At the PBEsol on HSE06 geometries level, the V_La-Si_La complex in A-type La₂O₃ (charge -1, spin 1/2, about C1 symmetry, nucleus: La with 7 O at 2.26 to 2.93 Å, 2.51 Å from the atom with the most spin) (remark: this charge is never the stable one; the isotropic part lacks core polarization) shows an isotropic ¹³⁹La hyperfine coupling a of -14.4 MHz and an axial ¹³⁹La hyperfine coupling b (A∥ = a + 2b) of 2.44 MHz.